DFT results

HSE06 gives the neutral V_Pd defect (next to 11 Pd and 1 Si) in Pd5Si in Cmcm (36-site supercell) a density of states N(E) averaged over approximately EF ± 0.4 eV of 0.460 states/eV per atom.
r2SCAN gives the (010) surface of Ga2In2N3As in Cm (film 6.8 angstroms in thickness) an electron affinity of 4.37 eV.
vdW-DF-C09 gives the (100) surface of MnW2Ti in P4/nmm (film 8.6 angstroms in thickness) (remark: doubtful) a density of states N(E) averaged over approximately EF ± 0.2 eV of 0.918 states/eV per atom.
r²SCAN-L gives the neutral Al_Ti defect (site 1 of 2) in AlTi2C in R3m (64-site supercell) a density of states N(E) averaged over approximately EF ± 0.4 eV of 0.436 states/eV per atom.
HSE06 gives BiIn2Pd8 in P4/mmm a density of states N(E) averaged over approximately EF ± 0.4 eV of 0.224 states/eV per atom.
r2SCAN gives Ag3Ga in Pm-3m a density of states N(E) averaged over approximately EF ± 0.4 eV of 0.320 states/eV per atom.
HSE06 gives the Sr_K defect (site 1 of 2) in TlScK2Cl6 in R3 (on 1 of 8 sublattice sites) a computed largest energy gap near the Fermi level of 4.424 eV, a computed energy gap between occupied and unoccupied states of 0.000 eV, a total magnetic moment per cell of 1 μB and a largest on-site spin moment of 0.233 μB.
LDA predicts that the neutral N_i defect in SnTi4Te8 in R-3m (26-atom cell, μi = μi(pure element)) (remark: doubtful: it includes the strain energy of another functional's geometry) has a ΔEf of -1.01 eV.
LDA predicts that the (110) surface of CrMoTa4 in P4/mmm (film 11.2 angstroms in thickness) has an E_vac − EF of 4.86 eV.
PBEsol predicts that TaCa6O8 in Fm-3m has a bulk modulus of 109 GPa.
r2SCAN predicts that the (100) surface of RhSrBaO3 in C2/m (film 19.6 angstroms in thickness) has a surface energy γ of 0.62 J m⁻².
LDA predicts that the (100) surface of Sr3AsBi in Pmmn (7.2 Å film) (remark: doubtful: it includes the strain energy of another functional's geometry) has a surface energy γ of 0.82 J m⁻².
HSE03 gives the (010) surface of InCuSTe in Cc (film 8.2 angstroms in thickness) an electron affinity of 3.86 eV.
EV93 predicts that the (11-20) surface of Ni2LaMgAs2 in P-3m1 (film 8.2 angstroms in thickness) has an E_vac − EF of 3.33 eV.
HISS gives the (010) surface of hafnium diantimonide (HfSb2) in Pnnm (film 18.7 angstroms in thickness) an E_vac − EF of 5.16 eV.
vdW-DF-cx gives a neutral Al vacancy (site 1 of 3) in InAl3P4 in R3m (32-atom cell, from the pure elements) (remark: doubtful: it includes the strain energy of another functional's geometry) a ΔEf of 4.72 eV.